DFT results

HSE06 on r2SCAN geometries run on InGaZnO4 (amorphous, quench rate = 270 K/ps), Ga atom (bonded to 4 O at 1.80 to 1.89 Å) (the higher in coupling of 2 such), defect-free quenched configuration #8 (remark: such values missed their lab check; a learned potential made the glass) finished: ⁷¹Ga NMR quadrupolar coupling parameter C_Q = -13.1 MHz